PbZr$_{0.5}$Ti$_{0.5}$O$_3$(001) thin-film capacitor (polar tetragonal P4mm phase) with Rh-terminated RhAl(001) electrodes at zero bias (short circuit), 16 cation planes thick, ending in (Zr,Ti)O2 below and PbO above, ordered alloy, CsCl-type RhAl strained to fit the film, abrupt single-domain model
functional: RPBE on r²SCAN+rVV10 geometries
remark: not checked against measurements; the electrode is strained by up to 5.2%
energy difference between polarization states (up minus down): -1.29 J m-2